First-principles data

Formula & Space group & System & Functional & Remark & Result \\
\hline
Ca2VN3 & C2/c & - & Kwant, on bands from HSE06 with spin-orbit coupling & or less & tunnelling current at a reverse bias of 0.3 V -6 log₁₀ of A/cm² \\
dolomite-type SrSn(BO₃)₂ & R-3, rhombohedral & - & Kwant, on bands from HSE06 with spin-orbit coupling & or less, for an indirect gap, without phonons & tunnelling current at a reverse bias of 0.3 V -6 log₁₀ of A/cm² \\
orthorhombic Sr₂Sn & Pnma, orthorhombic & donors: 5, acceptors: 5, bias: 0.3 & Kwant, on bands from r2SCAN with spin-orbit coupling & - & tunnelling current at a reverse bias of 0.3 V 5.17 log₁₀ of A/cm²; tunnelling resistance at zero bias -4.2 log₁₀ of Ω cm²; peak forward tunnelling current 2.5 log₁₀ of A/cm² \\
tetragonal In₂TeSe₄ & I4/m, tetragonal & - & Kwant, on bands from HSE06 with spin-orbit coupling & for an indirect gap, without phonons & tunnelling current at a reverse bias of 0.3 V -2.43 log₁₀ of A/cm² \\
chalcopyrite CuAlSe₂ & I-42d, tetragonal & donors: 5, acceptors: 5, bias: 0.3, share: 33 & Kwant, on bands from HSE06's form (at 33% exact exchange) with spin-orbit coupling & - & tunnelling current at a reverse bias of 0.3 V -0.5 log₁₀ of A/cm²; tunnelling resistance at zero bias 1.2 log₁₀ of Ω cm²; peak forward tunnelling current -2.9 log₁₀ of A/cm² \\
orthorhombic LiSi₂P₃ & Cmc2₁, orthorhombic & donors: 10, acceptors: 10, bias: 0.3 & Kwant, on bands from HSE06 with spin-orbit coupling & for an indirect gap, without phonons & tunnelling current at a reverse bias of 0.3 V -1 log₁₀ of A/cm² \\
BiSbS3 & Pnma & - & Kwant, on bands from HSE06 with spin-orbit coupling & - & tunnelling current at a reverse bias of 0.3 V -1.04 log₁₀ of A/cm² \\
cubic Ca₂NH & Fd-3m, cubic & - & Kwant, on bands from HSE06 with spin-orbit coupling & or less & tunnelling current at a reverse bias of 0.3 V -6 log₁₀ of A/cm² \\